Calculations on a Ta dopant on a Ga site (TaGa) in beta-gallium oxide in #12 (octahedral Ga site, charge +2) with PBEsol (partly with r2SCAN force constants) + T-matrix (remark: not checked against measurements; the defect's scattering is probably a little low; a charged defect's resonance can depend on the cell's size) yield a minimum resonant phonon-scattering frequency, sharp or broad, from the phase shifts δ(ω) of 2.1 THz.